- SF₇B (Cc): BSE on r2SCAN linear dichroism of the S K edge 1.37 Mb, depth of the S K edge's first peak under the conduction band by the Bethe-Salpeter equation 7.8 eV